DFT results

Within HSE06 on r²SCAN+rVV10 geometries, a Pca2_1 Hf0.5Zr0.5O2 (001) slab in vacuum (3 cation layers) (Ps along c, interleaved Hf and Zr atomic layers, H⁺(ads) on the negative surface and OH⁻(ads) on the positive, 1 each per 26 Å² cell) (remark: not checked against measurements) is found to have a γ_surf (mean of both faces, relative to the crystal and free H2O at 0 K) of 1.20 J/m², an E_rel w.r.t. monoclinic P21/c bulk and H2O(g) at 0 K of 729.3 meV per cation, a polymorph energy of the bulk from which the slab was cut, measured from the monoclinic (P21/c) bulk of 67.1 meV per cation and a reaction energy ΔE per +/− charge pair deposited on the surfaces of the adsorbate-free slab, with H2O as reactant (negative if downhill) of -3.142 eV.
Within LDA on r²SCAN+rVV10 geometries, a vacuum-separated HfO2 (111) slab containing 10 cation layers and constructed from the monoclinic structure (space group P21/c) (clean surface) (remark: not checked against measurements) is found to have a γ_surf (mean of both faces) of 1.64 J/m², a total energy relative to the bulk m-phase (P21/c) of 249.1 meV per cation and an abs(E_vac(top face) − E_vac(bottom face)) of 0.00 eV.
Within PBEsol on r²SCAN+rVV10 geometries, a vacuum-separated ZrO2 (-111) slab containing 8 cation layers and constructed from the monoclinic structure (space group P21/c) (H2O adsorbed on both faces, 4 per 44 Å² on each) (remark: the same calculation in r2SCAN+rVV10 missed its lab check) is found to have a γ_surf (mean of both faces, relative to the crystal and free H2O at 0 K) of -0.50 J/m² and a reaction energy per H2O taken up by the bare film (negative if exothermic) of -1.095 eV.